Computed values

| compound | system | theory | remark | log10 of the number of barrier crossings per second per free site from the gas at 1 Torr and 400 °C | log10(k/s⁻¹) from the adsorbed state at 100 °C | log10(k/s⁻¹) from the adsorbed state at 200 °C | log10(k/s⁻¹) from the adsorbed state at 300 °C | log10(k/s⁻¹) from the adsorbed state at 400 °C |
|---|---|---|---|---|---|---|---|---|
| α-cristobalite SiO2(101) with 4.9 single silanols per nm² | reaction O-H* + AlMe2Cl → O-AlMe2* + HCl (first ligand exchange), 1.63 nm² cell | transition-state theory on HSE06-D3(BJ)//r²SCAN+rVV10 with a CCSD(T) cluster correction | r2SCAN+rVV10 missed its lab check on barriers; this method's largest rise lies between other states | 4.4 | 3.5 | 5.4 | 6.6 | 7.5 |